Simulation summary

r2SCAN+rVV10 gives zinc-blende-type Al0.67Sc0.33N alloyed with Ca and Si at cation fractions of 8.33% and 8.33%, respectively (stress-free, one quasi-random Al24Sc16Si4Ca4N48 cell) an effective coordination number of Al of 3.9, an average bond length l_av of Al of 1.914 Å, an effective coordination number of Sc of 3.9, an average bond length l_av of Sc of 2.073 Å, an effective coordination number of Ca of 4.0 and an average bond length l_av of Ca of 2.274 Å.
r2SCAN+rVV10 gives zinc-blende-type Al0.67Sc0.33N alloyed with Zn and Ti at cation fractions of 2.08% and 2.08%, respectively (stress-free, one quasi-random Al30Sc16TiZnN48 cell) an effective coordination number of Al of 4.0, an average bond length l_av of Al of 1.910 Å, an effective coordination number of Sc of 4.0, an average bond length l_av of Sc of 2.073 Å, an effective coordination number of Zn of 4.0 and an average bond length l_av of Zn of 2.048 Å.
r2SCAN+rVV10 gives the antipolar Pbca phase of HfO2 with Al substituted on 12.5% of the cation sites and 3.12% of the O sites vacant for charge compensation (clamped to the polar phase's (111) plane at 0% biaxial strain, in its own lowest orientation, one quasi-random Hf28Al4O62 cell) an effective coordination number of Al of 5.3, an average bond length l_av of Al of 1.947 Å, an effective coordination number of Hf of 6.6, an average bond length l_av of Hf of 2.126 Å, an effective coordination number of O of 3.3 and an average bond length l_av of O of 2.099 Å.
r2SCAN+rVV10 predicts that rock salt-type Al0.75Sc0.25N:Mg,Si (4.17% Mg, 4.17% Si, relative to all cations) (stress-free, one quasi-random Al32Sc12Si2Mg2N48 cell) has an effective coordination number of Al of 5.9, an average bond length l_av of Al of 2.054 Å, an effective coordination number of Sc of 5.9, an average bond length l_av of Sc of 2.154 Å, an effective coordination number of Mg of 5.9 and an average bond length l_av of Mg of 2.152 Å.
r2SCAN+rVV10 gives zb Al0.67Sc0.33N with 2.08% anion substitution by As (stress-free, one quasi-random Al32Sc16N47As cell) an effective coordination number of Al of 3.9, an average bond length l_av of Al of 1.912 Å, an effective coordination number of Sc of 4.0, an average bond length l_av of Sc of 2.081 Å, an effective coordination number of N of 3.8 and an average bond length l_av of N of 1.951 Å.
r2SCAN+rVV10 predicts that layered hexagonal (held flat) AlN with Mg on 12.5% of the cation sites and Zr on 12.5% of the cation sites, with the dopants confined to every second basal plane (stress-free, Al36Mg6Zr6N48 cell) has an effective coordination number of Al of 4.5, an average bond length l_av of Al of 1.971 Å, an effective coordination number of Mg of 4.7, an average bond length l_av of Mg of 2.050 Å, an effective coordination number of Zr of 4.9 and an average bond length l_av of Zr of 2.077 Å.
r2SCAN+rVV10 predicts that polar orthorhombic (Pca2_1) HfO2, Al on 6.25% of cation sites, Gd on 6.25% of cation sites, compensating O vacancies on 3.12% of O sites (stress-free, one quasi-random Hf28Al2Gd2O62 cell) (remark: the polar phase is strongly distorted) has an effective coordination number of Al of 4.6, an average bond length l_av of Al of 1.864 Å, an effective coordination number of Hf of 6.5, an average bond length l_av of Hf of 2.123 Å, an effective coordination number of Gd of 7.0 and an average bond length l_av of Gd of 2.334 Å.